| Formula | Method | Relative total energy (P31c phase taken as zero) [meV/atom] |
|---|---|---|
| willemite-II Si₃N₄ | PBE | 99.30 |